First-principles data

| Compound | Symmetry | Method | Result |
|---|---|---|---|
| tetragonal hafnium nickel germanide HfNi9Ge2 | P4/mmm | DFT-r2SCAN | elastic constant C11 292 GPa; elastic constant C12 165 GPa; elastic constant C13 168 GPa; elastic constant C33 287 GPa; elastic constant C44 122 GPa; elastic constant C66 113 GPa |
| tetragonal Pd9PtIn2 intermetallic | P4/mmm | DFT-r2SCAN | atomic volume 15.6 A^3/atom |